DFT results

We ran r²SCAN+rVV10 on F-43m ZnTe (100) covered by P-4m2 AlInAs$_{2}$ (100) [zincblende (110)], lattice match 2 and found that its separation work is 0.484 J m-2, its d$_{min}$ (film–substrate) is 2.39 Å and its interfacial dipole energy is -0.00974 eV.
When P6$_{3}$/mmc BN (0001) covered by R-3m Bi$_{2}$Se$_{3}$ (0001) is calculated with r²SCAN+rVV10, the separation work is 0.274 J m-2, the d$_{min}$ (film–substrate) is 3.59 Å and the interfacial dipole energy is 0.244 eV.
We ran r²SCAN+rVV10 on P2$_{1}$/c TaON (11-1) covered by C2/c Y$_{2}$SiO$_{5}$ (10-1) and found that its separation work is 1.76 J m-2, its d$_{min}$ (film–substrate) is 2.07 Å and its interfacial dipole energy is -2.07 eV.
When Ia-3 Dy$_{2}$O$_{3}$ (110) covered by P6$_{3}$/mmc Dy (0001) is calculated with r²SCAN+rVV10 (remark: this method failed a lab check: work of separation), the separation work is 1.91 J m-2.